DFT results

Q: What does optB86b-vdW give for an antiparallel bilayer of PtS2 sliding from AbC AcB to AbC BaC stacking (under a vertical pressure of 4 GPa, sites lettered from the bottom, anions in capitals) (remark: not checked against measurements)?
A: The lattice parameter fixed to that of the isolated monolayer is 3.544 angstrom, the change in the electrostatic potential discontinuity, top-side minus bottom-side vacuum is -311.8 mV, the switchable out-of-plane polarization P_2D (half the absolute change in dipole per area) is 1.380 pC/m, the 2D stiffness coefficient C11 of a single layer is 86.7 N/m and the 2D stiffness coefficient C12 of a single layer is 24.2 N/m.

Q: What does TASK give for an interface-adjacent O vacancy in the Al2O3/In0.5Ga0.5As(001) heterostructure with a cation-terminated In0.5Ga0.5As surface (5.8 Å into the amorphous Al2O3 from interface 2, the lower cation-terminated (001) face of In0.5Ga0.5As against Al2O3, at a site bonded to 3 Al) (remark: one site in one model; a nearby site is lower; a lower state of another sort isn't counted; not converged with the cell's size; a lower structure may be missing; the same calculation in HSE06 missed its lab check)?
A: The energy of the +2/0 transition level relative to the valence-band edge of In0.5Ga0.5As is 0.44 eV.